Calculated properties

We ran r2SCAN with semicore states on an O atom (bonded to 1 In, 1 Ga and 2 Zn at 1.83 to 2.17 Å) in amorphous InGaZnO₄ with a low mass density of 5.24 g cm⁻³ (undefected host, quenched structure no. 2) (remark: such values missed their lab check; a learned potential made the glass; the sign means little, as η is near 1) and found that its ¹⁷O quadrupolar coupling constant C_Q is 3.18 MHz.